{"compound": "Ba4SrTe5", "space_group": "R-3m", "system": "+3.6% uniaxial strain along [0001], other dimensions held", "method": "r2SCAN meta-GGA", "strain energy per atom [meV atom⁻¹]": 8.258, "tension-positive uniaxial stress [GPa]": 1.703}
{"compound": "Sc2S3 (discandium trisulfide)", "space_group": "No. 148", "method": "DD-r2SCANH+SOC", "computed band gap [eV]": 2.65, "experimental value": "Sc2S3 (Fddd): band gap = 2.8 eV"}
{"compound": "Sn2ZrSSe5", "space_group": "No. 156", "method": "HSEsol", "computed minimum direct energy gap [eV]": 1.599}
{"compound": "MgCa3AsSe2Cl", "space_group": "No. 71", "method": "HSE06 hybrid DFT", "maximum zone-centre phonon frequency ω_max of the modelled cell [cm-1]": 236.1, "mixing energy relative to Ca4AsSe2Cl and Mg4AsSe2Cl in the I4/mmm structure [meV atom⁻¹]": 34.17}